crystal & symmetry & case & theory & remark & result \\
\hline
PtNi$_2$Sn$_4$ intermetallic & R$\bar{3}$m & (10$\bar{1}$1)-oriented surface, 10.7 Å film & HISS & - & density of states within about 0.2 eV of the Fermi energy 0.376 states/eV per atom \\
CaAu2Si2 & I4/mmm & (100) surface, 12.9 Å film & vdW-DF3-opt2 & - & work function Φ 4.51 eV \\
V$_{11}$Ir intermetallic & C2/m & neutral vanadium vacancy (Vac$_{V}$) (site 2 of 5), 24-atom cell, V-rich & PET-OMAD-S (machine-learned potential) & - & ΔE$_f$ 2.68 eV \\
ordered Pt$_3$Ge$_{1.5}$Si$_{0.5}$ & C2/m & Au-on-Pt substitution (AuPt) (next to 3 Ge, 5 Pt and 2 Si), 1 in 18 & LDA (VWN) & - & density of states within about 0.4 eV of the Fermi energy 0.350 states/eV per atom \\
rubidium potassium bismuth oxide RbKBi$_2$O$_4$ & C2 & (100)-oriented surface, 9.8 Å film & PBEsol & - & conduction band minimum below the vacuum level 3.09 eV \\
wurtzite ZnSe & P63mc & Ta substituting for Zn, 4.17% Ta & r2SCAN & doubtful: the cells may differ in a second way, such as a distortion that only some of them made, so their differences needn't come from the stated change & average distance from the dopant site to its 4 nearest neighbors 2.551 angstrom \\
InGeS3 & - & Zn substituting for In in a sheet, 1 in 8 & HISS & doubtful: the k-mesh, or the interpolation on it, may be too coarse & conduction band minimum below the vacuum level 6.84 eV \\
indium telluride In$_3$Te$_4$ & P$\bar{4}$3m & Cd-on-In substitution (CdIn), 1 in 12 & N12 & - & density of states within about 0.4 eV of the Fermi energy 0.418 states/eV per atom \\
V$_4$Al$_5$ intermetallic & I4/mmm & - & rev-vdW-DF2 & doubtful: it includes the strain energy of another functional's geometry & heat of formation -0.17 eV atom⁻¹ \\
magnesium manganese oxide MgMn$_2$O$_8$ & P$\bar{3}$m1 & 2D sheet, 1 layer & rVV10 & doubtful & electron band mass 5.32 m_0 \\
Cs$_2$SiH$_2$F$_4$ & C2/m & (010)-oriented surface, 8.8 Å film & r2SCAN & - & VBM depth below vacuum 5.89 eV \\
MgLaPdSi2 & I-4m2 & (100) surface, 12.5 Å film & r²SCAN+D3(BJ)-ATM+SOC & doubtful & density of states within about 0.2 eV of the Fermi energy 0.325 states/eV per atom \\